First-principles data

bare tetragonal SrTiO3(001), TiO2-ended, ordered monolayer of the amine C8H19N (R-NH2 → RNH2*, R = octyl), 3.3 molecules/nm², 1 per cell / rev-vdW-DF2 / count of tail torsion angles in the gauche state: 0 per cell / average number of bonds to the surface: 1 per molecule / bond length between the molecule's anchoring N atom and the substrate Ti: 2.25 Å
bare rutile SnO2(110), ordered monolayer of the amine C12H27N (R-NH2 → RNH2*, R = dodecyl), 3.11 molecules per nm², 2 per cell / rev-vdW-DF2 (remark: sensitive to the slab's thickness) / count of tail torsion angles in the gauche state: 0 per cell / average number of bonds to the surface: 1 per molecule / average length of the bonds between the molecule's nitrogen and surface tin: 2.31 Å